formula	case	functional	remark	oxygen K-edge XAS onset (0.25 Mb cross-section threshold) [eV]	O K-edge XAS centroid (528–548 eV) [eV]	location of the 1st of 3 maxima in the O K-edge absorption cross-section [eV]	hν at the 2nd of 3 O K-edge absorption maxima [eV]	O K-edge photoabsorption peak location (no. 3 of 3) [eV]
reduced-density amorphous InGaZnO₄ (ρ = 4.75 g cm⁻³)	O atom (neighbours Zn at 2.08 Å (which has 4 O), In at 2.18 Å (6 O), In at 2.19 Å (5 O), In at 2.27 Å (5 O)), sample 3, generated by quenching, no defect introduced, smeared by 1 eV, energy axis anchored to the peak position measured for ZnO	r2SCAN with a full core hole	such values missed their lab check; a learned potential made the glass	531.71	538.02	533.1	537.6	539.3